Calculated properties

According to CHGNet 0.3.0 (machine-learned potential), ordered Si0.5Sn0.5 [No. 186] (+0.5% equibiaxial strain in (0001)) (remark: without LO-TO splitting) has a highest phonon wavenumber at q = 0 (without LO–TO splitting) of 312 cm^-1.
At the PBE+U level, cubic SrTiO3 [Pm-3m] (-1.2% uniaxial strain along [111]) shows a strain energy of 1.564 meV atom⁻¹ and a uniaxial tensile stress (negative in compression) of -3.288 GPa.